First-principles data

W on Se's site in free-standing monolayer WSe2 (2H) under 2% biaxial compression
functional: r2SCAN+rVV10
remark: the same atoms are lower as another defect; not checked against measurements
formation energy when neutral (from bcc W and solid Se): 6.30 eV
ΔEf, neutral charge state, W-rich conditions: 5.51 eV
ΔEf, neutral charge state, Se-rich conditions: 7.88 eV

Bi_W defect in a free-standing 2H-WS2 monolayer
functional: hybrid DFT (HSE06)
remark: not checked against measurements
formation energy when neutral (from solid Bi and bcc W): 6.95 eV

O_S defect in a free-standing 2H-MoS2 monolayer
functional: hybrid DFT (HSE06)
remark: not checked against measurements
neutral formation energy from O2 gas and α-S: -1.01 eV

osmium ad-atom on a single freestanding sheet of 2H-phase MoTe2
functional: hybrid DFT (HSE06)
remark: the same atoms are lower as another defect; a hybrid suits the metal reservoir poorly; not checked against measurements
neutral defect formation energy (hcp osmium reference): 5.41 eV

(O_Se–V_Se) pair, both in one Se plane, in free-standing trigonal-prismatic (2H) monolayer MoSe2
functional: r2SCAN+rVV10
remark: not checked against measurements
E_f(q = 0), O2 gas and solid Se references: 1.28 eV

H on Se's site in free-standing monolayer InSe
functional: r2SCAN+rVV10
remark: a lower bound, as the guest's own compounds aren't counted; not checked against measurements
energy of formation when neutral, indium-rich, taking hydrogen from H2 gas: 1.73 eV
energy of formation when neutral, selenium-rich, taking hydrogen from H2 gas: 2.93 eV

Ta-for-Pt substitution in a freestanding 1T-phase PtSe2 monolayer
functional: r2SCAN+rVV10
remark: not checked against measurements
formation energy when neutral (from bcc Ta and fcc Pt): -0.57 eV

Sn-for-Se substitution in a freestanding 1T-phase SnSe2 monolayer
functional: r2SCAN+rVV10
remark: depends on the cell's size; not checked against measurements
formation energy when neutral (from α-Sn and solid Se): 1.36 eV
ΔEf, neutral charge state, Sn-rich conditions: 0.80 eV
ΔEf, neutral charge state, Se-rich conditions: 2.48 eV

Co-for-Pt substitution in a freestanding 1T-phase PtS2 monolayer
functional: r2SCAN+rVV10
remark: not checked against measurements
formation energy when neutral (from hcp Co and fcc Pt): 0.73 eV